First-principles data

Q: What does DFT (r2SCAN) give for Fr2KI3 (P-3m1)?
A: The volume is 56.0 Å³ per atom.

Task: estimate the r²SCAN+rVV10 result for a neutral vacancy on the N sublattice (V_N) in Li7AuN2 (Cmmm) (40-atom cell).
Answer: calculated gap between filled and empty levels 0.000 eV

Q: What does mBEEF give for In2Al2NAs3 (Amm2)?
A: The density of states within about 0.4 eV of the Fermi level is 0.151 states/eV per atom.

Task: estimate the DFT (LDA) result for NbTeS (P2/m).
Answer: density of states within about 0.4 eV of the Fermi level 0.554 states/eV per atom

Q: What does DFT (LDA) give for GaAl2C (P63/mmc) (remark: doubtful: it includes the strain energy of another functional's geometry)?
A: The formation energy is -0.05 eV per atom.

Q: What does DFT-PBEsol give for Mo replacing Fe (Mo_Fe) in MnFe (P-6m2) (1 in 18)?
A: The density of states within about 0.4 eV of the Fermi level is 1.195 states/eV per atom.

Q: What does DFT-PBEsol give for a neutral vacancy on the Cu sublattice (V_Cu) (site 2 of 3) in AgCu2 (C2/m) (36-atom cell) (remark: doubtful: it relaxed to a cell whose proportions differ from the given one's by over 8%)?
A: The density of states within about 0.4 eV of the Fermi level is 0.302 states/eV per atom.

Task: estimate the DFT-PBEsol result for the (001) surface of EuH2 (Pnma) (13.8 Å film).
Answer: distance between the film's outermost nuclei 12.31 Å and shortest distance between two atoms 2.272 Å

Q: What does MACE-MPA-0 (machine-learned potential) give for GaAl3AsSb3 (P3m1)?
A: The lowest optical phonon at the zone centre (negative if imaginary) is 43.35 cm⁻¹.

Q: What does optB88-vdW give for a (101)-oriented slab of Ir3Si (about 11 Å thick)?
A: The density of states within about 0.2 eV of the Fermi level is 0.776 states/eV per atom.

Task: estimate the DFT-PBEsol result for Zn2Hg2TeSe3 (Cm).
Answer: volume 26.9 Å³ per atom

Q: What does DFT (r2SCAN) give for Ta substituting for V in Sr3V2O8 (R-3m) (1 in 4)?
A: The lattice constant a is 5.695 Å, the lattice constant c is 20.11 Å, the mean distance from the doped site to its 4 nearest neighbours is 1.836 Å and the change in volume per atom is 3.037 %.

Q: What does DFT (r2SCAN) give for Cs3La3TeS5 (Cm) (remark: doubtful)?
A: The electron effective mass is 0.61 electron masses.

Task: estimate the PET-OMat-S (machine-learned potential) result for Mg2NbIr (F-43m).
Answer: lowest optical phonon at the zone centre (negative if imaginary) 132.3 cm⁻¹

Q: What does rev-vdW-DF2 give for the TaMoSi(10-10) surface (P-62m) (11.9 Å film)?
A: The density of states within about 0.2 eV of the Fermi level is 0.557 states/eV per atom.

Task: estimate the DFT-PBEsol result for Li2BaSiTe4 (I-42m).
Answer: bulk modulus 29 GPa

Task: estimate the PET-OMAD-S (machine-learned potential) result for the ordered PbS0.75Se0.25(100) surface (Pmmn) (8.4 Å film).
Answer: surface energy 0.35 J/m²

Task: estimate the MACE-MPA-0 (machine-learned potential) result for the (110) surface of Y2CuGa (P4/mmm) (4.9 Å film).
Answer: surface energy 0.92 J/m²

Q: What does vdW-DF3-opt2 give for ZnTe (zinc telluride) (P-3m1)?
A: The calculated widest gap near the Fermi level is 0.741 eV and the calculated gap between filled and empty levels is 0.741 eV.
In experiments on ZnTe (phase not stated), the band gap is 2.25 eV (direct, mainly room-temperature values).

Task: estimate the DFT (r2SCAN) result for Zr3Ti4As4 (Immm).
Answer: formation energy -1.02 eV per atom

Task: estimate the DFT-PBEsol result for the (101) surface of Hf5Mn4Fe (P4/mmm) (12.2 Å film).
Answer: work function 3.64 eV

Task: estimate the hybrid DFT (HSE06) result for a (11-20)-oriented slab of Ni2AgIn2 (about 9 Å thick, with Co for the outermost Ag) (remark: doubtful).
Answer: work function 4.27 eV

Task: estimate the DFT-PBEsol result for the TiTa2NbMo4(11-20) surface (R-3m) (4.5 Å film).
Answer: work function 4.59 eV

Task: estimate the MACE-MPA-0+D3(BJ) (machine-learned potential) result for Hg replacing Al (Hg_Al) in Ga3AlPAs3 (Pc) (1 in 4).
Answer: substitution energy 1.07 eV